Calculated properties

DFT (r2SCAN) predicts that Li7SbO6 [R3, no. 146] has a magnetic moment of 0.00 μB/atom. vdW-DF-cx gives Mg3O(OH)4 [P-3m1, no. 164] a magnetic moment of 0.00 μB/atom. r2SCAN+U gives CuMnP2O7 [C2, no. 5] a magnetic moment of 0.00 μB/atom. DFT (r2SCAN) gives EuZr(BO3)2 [R-3c, no. 167] (remark: the magnetic order is undecided) a magnetic moment of 0.70 μB/atom. DFT-PBE gives CsGeF5 [R-3c] a magnetic moment of 0.00 μB/atom. DFT (r2SCAN) predicts that RbPaF6 [Cmme] has a magnetic moment of 0.00 μB/atom. r2SCAN+rVV10 gives Cs2Pb2S3 [R-3m] a magnetic moment of 0.00 μB/atom. r2SCAN+rVV10 gives CsSrBi [F-43m, no. 216] a magnetic moment of 0.00 μB/atom. r2SCAN+U predicts that CoCr2O7 [R-3c] (remark: the magnetic order is undecided) has a magnetic moment of 0.00 μB/atom. DFT (r2SCAN) gives ScIr4Zn3 [Im-3m, no. 229] a magnetic moment of 0.00 μB/atom. DFT (r2SCAN) predicts that Rb2AuI [Fm-3m, no. 225] has a magnetic moment of 0.00 μB/atom. DFT-PBE predicts that BHS [P213, no. 198] has a magnetic moment of 0.00 μB/atom. DFT (r2SCAN) predicts that Eu2IF3 [P-3m1, no. 164] has a magnetic moment of 2.33 μB/atom. HSEsol predicts that B1 magnesium selenide has a magnetic moment of 0.00 μB/atom. r2SCAN+rVV10 gives CoTaTe [R-3m, no. 166] a magnetic moment of 0.00 μB/atom. DFT (r2SCAN) gives BaMnP2 [Imm2] a magnetic moment of 0.00 μB/atom.